{"compound": "rock-salt MgO", "system": "Ti at the Mg position (Ti_{Mg}), in its lowest form at each charge", "method": "DFT-HSE06", "remark": "the supercell may bias an open shell's anisotropy; not checked against measurements", "transition level above the valence band top at a hydrostatic volume change of -1.5% (+2/+1) [eV]": 3.062, "transition level above the valence band top at a hydrostatic volume change of +1.5% (+2/+1) [eV]": 3.088, "transition level above the valence band top at -2% biaxial strain in the (001) plane in the most favourable orientation (+2/+1) [eV]": 2.998, "transition level above the valence band top at +2% biaxial strain in the (001) plane in the most favourable orientation (+2/+1) [eV]": 3.049, "transition level above the valence band top at -1% strain under uniaxial stress along [110] in the most favourable orientation (+2/+1) [eV]": 3.032, "transition level above the valence band top at +1% strain under uniaxial stress along [110] in the most favourable orientation (+2/+1) [eV]": 3.026}
{"compound": "monoclinic HfZrO4", "space_group": "Pc", "system": "Co at the Hf position (Co_{Hf}), an ordered alloy, in its lowest form at each charge", "method": "DFT-HSE06", "remark": "the supercell may bias an open shell's anisotropy; not checked against measurements", "transition level above the valence band top at a hydrostatic volume change of -1.5% (-1/-2) [eV]": 2.073, "transition level above the valence band top at a hydrostatic volume change of +1.5% (-1/-2) [eV]": 1.929, "transition level above the valence band top at -2% biaxial strain in the (001) plane (-1/-2) [eV]": 2.116, "transition level above the valence band top at +2% biaxial strain in the (001) plane (-1/-2) [eV]": 1.905, "transition level above the valence band top at -1% strain under uniaxial stress along [100] (-1/-2) [eV]": 1.969, "transition level above the valence band top at +1% strain under uniaxial stress along [100] (-1/-2) [eV]": 2.026}